Simulation summary

compound & case & functional & remark & segregation energy from the film's middle (negative if favorable) [eV per Ce] \\
\hline
substrate-free ZrO$_2$ film 6 cation layers thick, cut parallel to the (101) plane of the tetragonal P42/nmc crystal & a × b × c = 3.6 × 3.6 × 5.2 Å for indexing, unterminated, 1 Ce_Zr in a 45 Å² surface cell, dopants in the sub-surface cation layer & PBEsol on r²SCAN+rVV10 geometries & the same calculation in r2SCAN+rVV10 missed its lab check & -0.047 \\